Calculated properties

HSE06 on r2SCAN geometries predicts that an In atom (bonded to 6 O; 3.61 Å from the defect) at an O vacancy (charge +2; the missing O was bonded to 1 Ga and 3 Zn; nearest metals Zn at 1.7 Å, Ga at 2.3 Å, Ga at 2.6 Å, Zn at 2.8 Å and Zn at 2.8 Å) in amorphous mixed oxide of indium, gallium and zinc in the atomic proportions 1:3:6 (remark: such values missed their lab check, which had only other elements; a learned potential made the glass; includes a lasting rearrangement of the glass) has a ¹¹⁵In NMR quadrupolar coupling parameter C_Q of 247 MHz.

HSE06 on r2SCAN geometries predicts that an In atom (bonded to 6 O; 3.82 Å from the defect) at an O vacancy (charge +2; the missing O was bonded to 3 In and 1 Zn; nearest metals In at 2.0 Å, Zn at 2.4 Å, In at 2.5 Å, In at 2.6 Å and Zn at 3.2 Å) in amorphous In-Zn oxide (In:Zn = 2:1) (remark: such values missed their lab check, which had only other elements; a learned potential made the glass) has a ¹¹⁵In NMR quadrupolar coupling parameter C_Q of -188 MHz.

LAK on r2SCAN geometries gives an In atom (bonded to 4 O; to 6 O without the defect; 2.81 Å from the defect) at interstitial H (charge -1; as H on metal; nearest metals Zn at 1.7 Å, In at 2.0 Å, Zn at 2.7 Å, In at 2.8 Å and Zn at 2.9 Å) in a-In-Zn-O (cation ratio In:Zn = 1:2) (remark: such values missed their lab check, which had only other elements; a learned potential made the glass; usually not the lowest form at this charge; includes a lasting rearrangement of the glass) a ¹¹⁵In NMR quadrupolar coupling parameter C_Q of -417 MHz.

r2SCAN predicts that an In atom (with a share of the trapped electrons; neighbours O at 2.17, 2.31, 2.37 and 2.47 Å; nearest metal Zn at 3.21 Å; 1.79 Å from the defect) at an O vacancy with one H 2.6 Å away (charge -1; as H on metal; the missing O was bonded to 3 In and 1 Zn; the metals nearest to the vacant site are In at 1.8 Å, Zn at 2.3 Å, In at 2.3 Å, In at 2.6 Å and Zn at 2.8 Å) in amorphous mixed oxide of indium, gallium and zinc in the atomic proportions 2:1:3 (remark: such values missed their lab check, which had only other elements; a learned potential made the glass; it may ionize in a larger cell; metals trap two of the electrons, and in HSE06 such forms are almost never as stable as charge +1) has a ¹¹⁵In NMR quadrupolar coupling parameter C_Q of -298 MHz and an electric field gradient asymmetry parameter of 0.18.

LAK on r2SCAN geometries predicts that an In atom (bonded to 6 O; 3.23 Å from the defect) at interstitial H (charge -1; as H on metal; nearest metals In at 1.9 Å, In at 2.0 Å, In at 2.6 Å, In at 3.2 Å and In at 3.5 Å) in amorphous In-Zn oxide (In:Zn = 1:1) (remark: such values missed their lab check, which had only other elements; a learned potential made the glass; usually not the lowest form at this charge) has a ¹¹⁵In NMR quadrupolar coupling parameter C_Q of 229 MHz.

LAK on r2SCAN geometries predicts that an In atom (bonded to 5 O at 2.03 to 2.26 Å) in a-In-Ga-O (cation ratio In:Ga = 3:1) (quenched sample no. 6, free of defects) (remark: such values missed their lab check, which had only other elements; a learned potential made the glass) has a ¹¹⁵In NMR quadrupolar coupling parameter C_Q of -256 MHz.

LAK on r2SCAN geometries gives an In atom (bonded to 5 O at 2.03 to 2.22 Å) in amorphous In-Ga-Zn oxide (In:Ga:Zn = 10:1:1) (defect-free, quenched sample 5) (remark: such values missed their lab check, which had only other elements; a learned potential made the glass) a ¹¹⁵In NMR quadrupolar coupling parameter C_Q of 197 MHz.

HSE06 on r2SCAN geometries gives an In atom (with a share of the trapped electrons; neighbours O at 2.12, 2.16, 2.30 and 2.32 Å; nearest metal Ga at 2.66 Å; 1.63 Å from the defect) at an O vacancy holding one H (charge -1; as H on metal; the missing O was bonded to 1 In, 1 Ga and 2 Zn; nearest metals In at 1.6 Å, Ga at 1.6 Å, Zn at 2.5 Å, Ga at 2.9 Å and Zn at 2.9 Å) in amorphous mixed oxide of indium, gallium and zinc in the atomic proportions 1:1:2 (remark: such values missed their lab check, which had only other elements; a learned potential made the glass; metals trap two of the electrons, and in HSE06 such forms are almost never as stable as charge +1; the sign means little, as η is near 1) a ¹¹⁵In NMR quadrupolar coupling parameter C_Q of 207 MHz and an electric field gradient asymmetry parameter of 0.85.

HSE06 on r2SCAN geometries gives an In atom (bonded to 5 O; 3.66 Å from the defect) at an O vacancy (charge +2; the missing O was bonded to 2 In and 2 Zn; nearest metals Zn at 2.2 Å, In at 2.5 Å, Zn at 2.6 Å, In at 2.7 Å and Zn at 3.6 Å) in amorphous mixed oxide of indium, gallium and zinc in the atomic proportions 3:1:1 (remark: such values missed their lab check, which had only other elements; a learned potential made the glass) a ¹¹⁵In NMR quadrupolar coupling parameter C_Q of -230 MHz.

HSE06 on r2SCAN geometries gives an In atom (bonded to 7 O; to 6 O without the defect; 2.87 Å from the defect) at interstitial H (charge -1; as a hydroxyl; nearest metals In at 2.5 Å, In at 2.7 Å, In at 2.9 Å, In at 2.9 Å and In at 3.1 Å) in am-In2O3 (remark: such values missed their lab check, which had only other elements; a learned potential made the glass; the structure isn't a minimum in HSE06; it may ionize in a larger cell; metals trap two of the electrons, and in HSE06 such forms are almost never as stable as charge +1) a ¹¹⁵In NMR quadrupolar coupling parameter C_Q of -203 MHz.

LAK on r2SCAN geometries gives an In atom (neighbours O at 2.09, 2.14, 2.14, 2.19, 2.30 and 2.49 Å; nearest metal Ga at 3.25 Å; 2.03 Å from the defect) at an O vacancy (charge +2; the missing O was bonded to 2 In and 1 Ga; nearest metals In at 2.0 Å, In at 2.1 Å, Ga at 2.4 Å, In at 2.9 Å and Ga at 3.4 Å) in a-In-Ga-O (cation ratio In:Ga = 2:1) (remark: such values missed their lab check, which had only other elements; a learned potential made the glass; includes a lasting rearrangement of the glass) a ¹¹⁵In NMR quadrupolar coupling parameter C_Q of -235 MHz and an electric field gradient asymmetry parameter of 0.73.

HSE06 on r2SCAN geometries gives an In atom (bonded to 6 O; 3.86 Å from the defect) at interstitial H (charge +1; as a hydroxyl; nearest metals In at 2.5 Å, In at 2.6 Å, In at 2.8 Å, In at 2.9 Å and Ga at 3.1 Å) in amorphous mixed oxide of indium, gallium and zinc in the atomic proportions 2:3:1 (remark: such values missed their lab check, which had only other elements; a learned potential made the glass) a ¹¹⁵In NMR quadrupolar coupling parameter C_Q of 237 MHz.

LAK on r2SCAN geometries gives an In atom (with a share of the trapped electrons; neighbours O at 2.05, 2.06 and 2.19 Å; nearest metal In at 2.82 Å; 2.88 Å from the defect) at an O vacancy holding one H (charge -1; as H on metal; the missing O was bonded to 3 In; nearest metals In at 1.7 Å, In at 2.0 Å, In at 2.3 Å, In at 2.9 Å and Zn at 3.4 Å) in a-In-Zn-O (cation ratio In:Zn = 5:1) (remark: such values missed their lab check, which had only other elements; a learned potential made the glass; the structure isn't a minimum in HSE06; it may ionize in a larger cell; metals trap two of the electrons, and in HSE06 such forms are almost never as stable as charge +1; the sign means little, as η is near 1) a ¹¹⁵In NMR quadrupolar coupling parameter C_Q of 304 MHz and an electric field gradient asymmetry parameter of 0.99.

r2SCAN with semicore states gives an In atom (bonded to 6 O at 2.09 to 2.45 Å) in amorphous mixed oxide of indium, gallium and zinc in the atomic proportions 4:1:1 (quenched sample no. 5, free of defects) (remark: such values missed their lab check, which had only other elements; a learned potential made the glass) a ¹¹⁵In NMR quadrupolar coupling parameter C_Q of -228 MHz.

LAK on r2SCAN geometries predicts that an In atom (neighbours O at 2.08, 2.12, 2.16, 2.19 and 2.23 Å; nearest metal In at 3.23 Å; 3.54 Å from the defect) at an O vacancy (charge +2; the missing O was bonded to 3 In and 1 Ga; nearest metals In at 2.0 Å, In at 2.1 Å, Ga at 2.3 Å, In at 2.5 Å and Ga at 3.3 Å) in a-In-Ga-O (cation ratio In:Ga = 1:1) (remark: such values missed their lab check, which had only other elements; a learned potential made the glass) has a ¹¹⁵In NMR quadrupolar coupling parameter C_Q of 121 MHz and an electric field gradient asymmetry parameter of 0.72.

HSE06 on r2SCAN geometries gives an In atom (bonded to 6 O; 3.04 Å from the defect) at interstitial H (charge -1; as a hydroxyl; nearest metals Zn at 2.3 Å, In at 2.5 Å, Ga at 2.8 Å, In at 3.0 Å and Zn at 3.2 Å) in amorphous mixed oxide of indium, gallium and zinc in the atomic proportions 5:1:6 (remark: such values missed their lab check, which had only other elements; a learned potential made the glass; it may ionize in a larger cell; metals trap two of the electrons, and in HSE06 such forms are almost never as stable as charge +1; includes a lasting rearrangement of the glass) a ¹¹⁵In NMR quadrupolar coupling parameter C_Q of 106 MHz.

LAK on r2SCAN geometries gives an In atom (bonded to 6 O; 3.53 Å from the defect) (the lower in coupling of 2 such) at an O vacancy with one H 2.7 Å away (charge -1; as H on metal; the missing O was bonded to 1 In, 1 Ga and 1 Zn; the metals nearest to the vacant site are In at 1.3 Å, Ga at 1.6 Å, Zn at 2.7 Å, In at 3.1 Å and Ga at 3.4 Å) in amorphous InGaZnO4 (cooled at 270 K/ps) (remark: such values missed their lab check, which had only other elements; a learned potential made the glass; metals trap two of the electrons, and in HSE06 such forms are almost never as stable as charge +1) a ¹¹⁵In NMR quadrupolar coupling parameter C_Q of -227 MHz.